DFT results

DFT-PBEsol predicts that Ta substituting for Pt (site 1 of 2) in Pt3Al (space group I4/mcm) (1 in 24) has a substitution energy of -0.42 eV.
AM05 predicts that Sb substituting for In in Ni3In (space group P63/mmc) (1 in 6) (remark: doubtful: it includes the strain energy of another functional's geometry) has a substitution energy of -0.71 eV.